formula & symmetry & system & functional & remark & result \\
\hline
VNCl & Cmmm & at 6 GPa & HSE & - & magnetization M 0.19 Bohr magnetons per atom \\
VLiI$_{2}$F & P2/m, #10 & - & MACE-MPA-0 (machine-learned potential) & - & mean atomic volume 27.0 A^3/atom \\
TaSiC2 & P3m1 & - & RPBE & - & D(E) averaged from about 0.4 eV below to about 0.4 eV above E$_{F}$ 0.354 states/eV per atom \\
GeSi$_{5}$ & P3m1, #156 & - & GGA-PBE & without LO-TO splitting & highest-frequency Γ mode without LO–TO splitting 493 1/cm \\
Cu$_{2}$Sb$_{2}$Se$_{5}$ & - & two-dimensional structure, +1% biaxial strain in its plane & vdW-DF-cx & - & D(E) averaged from about 0.2 eV below to about 0.2 eV above E$_{F}$ 0.667 states/eV per atom \\
Ga$_{5}$AlP$_{6}$ & P3m1, #156 & +1% uniaxial strain along [1-100] & GLLB-SC & - & calculated lowest direct band-gap energy E$_{dir}$ 2.136 eV \\
Cd$_{2}$TiSnO$_{6}$ & R3, #146 & +1.6% biaxial strain in the (0001) plane, other dimensions held & GGA-PBEsol & - & ΔE vs. the undeformed cell 6.291 meV atom⁻¹; direction-averaged in-plane stress σ$_{ip}$ (positive for tension) 6.183 GPa \\
TiZn$_{2}$Ge & P4/mmm, #123 & - & r²SCAN & - & D(E) averaged from about 0.2 eV below to about 0.2 eV above E$_{F}$ 0.289 states/eV per atom; mean Fermi speed 6.594 10⁵ m/s \\